When interstitial Au in cubic Sc2O3 (Ia-3) is calculated with r2SCAN with HSE06 band edges (remark: a lower state may be missing), the zero-phonon transition energy for hole capture by the q = -1 defect is 3.40 eV, the lattice reorganization energy λ (h⁺ capture, initial q = -1) is 1.46 eV and the PL FWHM (300 K, hole capture, initial charge -1) is 0.71 eV.
We ran r2SCAN with HSE06 band edges on interstitial Mo in rutile TiO2 (P42/mnm) (remark: a lower state may be missing; an unsure finite-size correction; the guest may have taken a host atom's site) and found that its zero-phonon transition energy for hole capture by the q = +4 defect is 2.25 eV, its lattice reorganization energy λ (h⁺ capture, initial q = +4) is 0.72 eV, its average vibrational quantum for hole capture by a center of charge +4 is 73 meV, its lower limit of the Huang-Rhys parameter for hole capture at q = +4 is 9.9, its classical activation energy for non-radiative capture of a hole by the defect with charge +4 is 0.81 eV and its PL FWHM (300 K, hole capture, initial charge +4) is 0.57 eV.
When the B_Sc defect in Al7ScN8 (Cm) (chemically ordered alloy) is calculated with HSE, the ZPL of the conduction-band-to-defect transition (initial charge state +1) is 4.53 eV, the lattice relaxation energy for electron capture by the +1 charge state is 1.38 eV, the mean phonon energy ħω for electron capture at q = +1 is 59 meV, the lower-bound Huang-Rhys factor for capture of an electron by the defect with charge +1 is 23.3, the classical electron capture barrier for charge state +1 is 1.80 eV and the Eem (radiative e⁻ capture, initial charge +1) is 3.15 eV.
We ran HSE on the Ti_i defect in Al3InAs4 (P-43m) (chemically ordered alloy) (remark: a lower state may be missing; this method missed its lab check on levels) and found that its ZPL of the conduction-band-to-defect transition (initial charge state +2) is 1.37 eV, its lattice relaxation energy for electron capture by the +2 charge state is 0.15 eV, its mean phonon energy ħω for electron capture at q = +2 is 32 meV, its lower-bound Huang-Rhys factor for capture of an electron by the defect with charge +2 is 4.9, its classical electron capture barrier for charge state +2 is 2.37 eV and its Eem (radiative e⁻ capture, initial charge +2) is 1.21 eV.
When the Cr_Al defect in AlInP2 (P-4m2) is calculated with HSE (remark: this method missed its lab check on levels), the ZPL of the conduction-band-to-defect transition (initial charge state 0) is 1.39 eV, the lattice relaxation energy for electron capture by the 0 charge state is 0.23 eV, the mean phonon energy ħω for electron capture at q = 0 is 37 meV, the lower-bound Huang-Rhys factor for capture of an electron by the defect with charge 0 is 6.3, the classical electron capture barrier for charge state 0 is 1.47 eV and the Eem (radiative e⁻ capture, initial charge 0) is 1.16 eV.
When the Ca_Ga defect in luzonite-type AlGa3As4 (chemically ordered alloy) is calculated with HSE (remark: not checked against measurements), the ZPL of the conduction-band-to-defect transition (initial charge state 0) is 1.50 eV.
We ran r2SCAN with HSE06 band edges on the Co_Al defect in rhombohedral perovskite lanthanum aluminum oxide (remark: this method missed its lab check on levels) and found that its ZPL of the conduction-band-to-defect transition (initial charge state +1) is 3.96 eV, its lattice relaxation energy for electron capture by the +1 charge state is 0.69 eV, its mean phonon energy ħω for electron capture at q = +1 is 75 meV, its lower-bound Huang-Rhys factor for capture of an electron by the defect with charge +1 is 9.3, its classical electron capture barrier for charge state +1 is 3.87 eV and its spectral width of the emission at room temperature (e⁻ capture, initial q = +1) is 0.56 eV.
We ran r2SCAN with HSE06 band edges on the Pt_i defect in magnesium aluminum oxide spinel (Fd-3m) (remark: a lower state may be missing) and found that its ZPL of the conduction-band-to-defect transition (initial charge state +1) is 3.68 eV, its lattice relaxation energy for electron capture by the +1 charge state is 1.13 eV, its mean phonon energy ħω for electron capture at q = +1 is 81 meV, its lower-bound Huang-Rhys factor for capture of an electron by the defect with charge +1 is 14.0, its classical electron capture barrier for charge state +1 is 1.44 eV and its spectral width of the emission at room temperature (e⁻ capture, initial q = +1) is 0.74 eV.
When the Na_Al defect in Al7BN8 (Cm) (chemically ordered alloy, 4b site, 4 N neighbors, mean bond length 1.90 Å) is calculated with DD-RSH-CAM (remark: a lower state may be missing), the ZPL of the conduction-band-to-defect transition (initial charge state -1) is 3.41 eV, the lattice relaxation energy for electron capture by the -1 charge state is 0.87 eV, the mean phonon energy ħω for electron capture at q = -1 is 81 meV, the lower-bound Huang-Rhys factor for capture of an electron by the defect with charge -1 is 10.8, the classical electron capture barrier for charge state -1 is 1.84 eV and the Eem (radiative e⁻ capture, initial charge -1) is 2.54 eV.
When Ti on In's site in InAl3P4 (P-43m) (an ordered alloy) is calculated with HSE (remark: this method missed its lab check on levels), the ZPL of the conduction-band-to-defect transition (initial charge state +1) is 1.52 eV, the lattice relaxation energy for electron capture by the +1 charge state is 0.21 eV, the mean phonon energy ħω for electron capture at q = +1 is 46 meV, the lower-bound Huang-Rhys factor for capture of an electron by the defect with charge +1 is 4.5, the classical electron capture barrier for charge state +1 is 2.07 eV and the Eem (radiative e⁻ capture, initial charge +1) is 1.31 eV.
We ran DD-RSH-CAM on the Ta_i defect in BiSbTe3 (P2/m) (chemically ordered alloy) (remark: an unsure finite-size correction; a lower state may be missing; a charge may not be stable; this method missed its lab check on levels) and found that its zero-phonon transition energy for hole capture by the q = +2 defect is 0.26 eV and its lattice reorganization energy λ (h⁺ capture, initial q = +2) is 0.11 eV.
When the Zr_Al defect in Al4Sb3As (P-43m) (chemically ordered alloy) is calculated with HSE (remark: this method missed its lab check on levels), the zero-phonon transition energy for hole capture by the q = 0 defect is 0.85 eV, the lattice reorganization energy λ (h⁺ capture, initial q = 0) is 0.10 eV, the free-to-bound emission peak (radiative hole capture, initial q = 0) is 0.75 eV and the PL FWHM (300 K, hole capture, initial charge 0) is 0.17 eV.